When the Ag-Al compound Ag₆Al in I4/mmm is calculated with DFT-r2SCAN, the electrons per atom (filled shells, Ag 4d) is 9.9, the band centre from the Fermi level (filled shells, Ag 4d) is -4.99 eV, the electrons per atom (filled shells, Al 3p) is 2.6 and the band centre from the Fermi level (filled shells, Al 3p) is -4.03 eV.